{"formula": "rhombohedral CaRuPd2Ga4 intermetallic", "sg": "R-3m", "xc": "r²SCAN", "imaginary dielectric function ε2 (interband only) at 0.5 eV": 34, "imaginary dielectric function ε2 (interband only) at 0.75 eV": 29, "imaginary dielectric function ε2 (interband only) at 1 eV": 21, "imaginary dielectric function ε2 (interband only) at 1.25 eV": 21, "imaginary dielectric function ε2 (interband only) at 1.5 eV": 20, "imaginary dielectric function ε2 (interband only) at 2 eV": 18}
{"formula": "rhombohedral Y4Ir3 intermetallic", "sg": "R-3m", "xc": "r²SCAN", "imaginary dielectric function ε2 (interband only) at 0.5 eV": 37, "imaginary dielectric function ε2 (interband only) at 0.75 eV": 25, "imaginary dielectric function ε2 (interband only) at 1 eV": 27, "imaginary dielectric function ε2 (interband only) at 1.25 eV": 32, "imaginary dielectric function ε2 (interband only) at 1.5 eV": 28, "imaginary dielectric function ε2 (interband only) at 2 eV": 18}
{"formula": "trigonal Ba2PtBi6 intermetallic", "sg": "P-3m1", "xc": "r²SCAN+rVV10", "imaginary dielectric function ε2 (interband only) at 0.5 eV": 83, "imaginary dielectric function ε2 (interband only) at 0.75 eV": 52, "imaginary dielectric function ε2 (interband only) at 1 eV": 50, "imaginary dielectric function ε2 (interband only) at 1.25 eV": 35, "imaginary dielectric function ε2 (interband only) at 1.5 eV": 27, "imaginary dielectric function ε2 (interband only) at 2 eV": 20}
{"formula": "tetragonal Pd2AgZn2 intermetallic", "sg": "P4/mbm", "xc": "r²SCAN", "imaginary dielectric function ε2 (interband only) at 0.5 eV": 66, "imaginary dielectric function ε2 (interband only) at 0.75 eV": 35, "imaginary dielectric function ε2 (interband only) at 1 eV": 21, "imaginary dielectric function ε2 (interband only) at 1.25 eV": 14, "imaginary dielectric function ε2 (interband only) at 1.5 eV": 11, "imaginary dielectric function ε2 (interband only) at 2 eV": 9.7}